{"compound": "amine-functionalized monoclinic HfO2(001) bearing 3.8 bridging NH2 and 3.8 bridging OH groups per square nanometer", "system": "reaction N-H* + MoO2Cl2 → N-MoO2Cl* + HCl, cell footprint 1.06 nm², gas pressure set to 10 Pa", "method": "transition-state theory on rev-vdW-DF2//r2SCAN+rVV10", "remark": "not checked against measurements; the slab has a lower form", "Arrhenius activation energy of desorption of the gaseous product (250 °C) [eV]": 0.47, "log10 of the rate constant of desorption of the gaseous product in s⁻¹ (250 °C)": 11.1}